Computed values

Compound, Case, Method, Remark, Local s spin magnetization inside the PAW sphere [electrons], Atomic p spin population (PAW sphere) [electrons], d-orbital spin population in the atom's PAW sphere [electrons]
amorphous InGaZnO4 (cooled at 3 K/ps), "In atom (neighbours O at 2.07, 2.10, 2.18, 2.20 and 2.21 Å; nearest metal Zn at 2.98 Å; 4.49 Å from the defect) at an O vacancy (charge +1; the missing O was bonded to 1 In, 1 Ga and 2 Zn; nearest metals Ga at 1.8 Å, Zn at 1.9 Å, In at 2.5 Å, Zn at 2.8 Å and Ga at 3.6 Å)", HSE06 on r2SCAN geometries, a learned potential made the glass; it may ionize in a larger cell; this form is never the stable one in HSE06, 0.005, 0.003, 0.001